The (110) surface of 3C-SiC [F-43m] (12.3 Å film, hydrogen-capped) was studied in PBEsol, where its conduction band minimum below the vacuum level equals 3.4 eV.